DFT results

Formula & System & Method & Remark & Smallest bond length d(Cu–Cu) [Å] & Longest Cu–Cu bond length [Å] & Distance from surface Cu to the bonded Si atom of the adsorbate [Å] \\
\hline
adsorbate-free Cu(110) & surface Cu atom (bonded to 7 Cu, and to Si of the adsorbate; level with the adsorbate-free surface's top heavy atom; one of 2 alike) beside the adsorbed product of the step SiH2Cl2 → SiH2Cl* + Cl*, surface concentration Γ = 0.93 nm⁻² & r2SCAN+rVV10 & the product may have lower forms & 2.45 & 2.55 & 2.66 \\